Simulation summary

Ga7Al7BiAs13(12-38) surface (space group No. 146) was studied in r2SCAN, where its surface energy σ equals 0.74 J/m². Within HSE06, TlGa8Al7As16 (space group No. 121) is found to have a magnetic moment of 0.00 μB per atom. Ba2GaSbO6 (space group No. 225) was studied in HSE06, where its calculated E_gap equals 2.10 eV. Within r2SCAN, zircon-type YVO4 is found to have a self-trapped electron level depth of 1.28 eV and an energy gain on self-trapping of an excess electron of 0.39 eV. Within r2SCAN+D4, the (01-15) surface of Sb7Te (space group R3m) is found to have a surface energy σ of 0.32 J/m². Within r2SCAN+D4, BO (space group R-3m) is found to have a K0 of 46 GPa. Within r2SCAN+rVV10, Pb3SnTe4 (space group Pmm2) is found to have a shear elastic modulus of 24 GPa and a modulus of elasticity in tension of 61 GPa. Within r2SCAN, Mn5Ga2Si (space group No. 139) (remark: the magnetic order is undecided) is found to have a maximum local moment m_max of 3.53 μB, a magnetization of 0.76 T, a magnitude of the spin polarisation P at the Fermi energy of 20 % and an energy of the lowest non-ferromagnetic order relative to the ferromagnetic state of -59 meV per magnetic atom. Within HSE06, BeAl2SiN4 (space group No. 121) is found to have a calculated E_gap of 4.69 eV. PbTiGe4O12 (space group No. 162) was studied in r2SCAN+rVV10, where its shear elastic modulus equals 120 GPa and its modulus of elasticity in tension equals 304 GPa. MoNi10B3 (space group No. 225) was studied in r2SCAN, where its formation energy equals -0.18 eV/atom. CuPd(NO3)4 (space group P21) was studied in r2SCAN+U+rVV10, where its formation energy equals -0.40 eV/atom. Within r2SCAN, averaged at 300 K, over all directions, LiZn2AlS4 (space group No. 7) is found to have an average hole effective mass of 1.27 m₀. Within HSE06, Ga8SbAs7 (space group Pmm2) is found to have a bandgap calculated with spin–orbit coupling (SOC) of 0.79 eV. Within r2SCAN, Zr4Ni4Sn3Sb (space group No. 215) is found to have a calculated E_gap of 0.00 eV. Cs4Zr9N12 (space group P-3) was studied in r2SCAN+rVV10, where its shear elastic modulus equals 11 GPa and its modulus of elasticity in tension equals 27 GPa. HgRh2S4 (space group No. 164) was studied in r2SCAN, where its magnetic moment equals 0.00 μB per atom. Within HSE06, SnIr2Te2S (space group No. 6) is found to have a calculated E_gap of 0.48 eV. Within HSE06, Ba2In5As5 (space group No. 62) is found to have a calculated min. direct gap of 0.60 eV. Gd3Si6N11 (space group No. 100) was studied in HSE06, where its calculated min. direct gap equals 4.14 eV and its bandgap calculated with spin–orbit coupling (SOC) equals 3.97 eV. Cd2Zr3O8(100) surface (space group No. 12) was studied in r2SCAN, where its ionization potential equals 6.38 eV. ilmenite-type TiSnO3 (space group R-3) was studied in r2SCAN+U+rVV10, where its shear elastic modulus equals 30 GPa and its modulus of elasticity in tension equals 73 GPa. Within r2SCAN+rVV10, Rb4LiSc2CuP4 (space group Pmm2) is found to have a V/N of 31.2 Å^3/atom. Within r2SCAN+rVV10, HgAl2S4 (space group No. 121) is found to have a K0 of 48 GPa.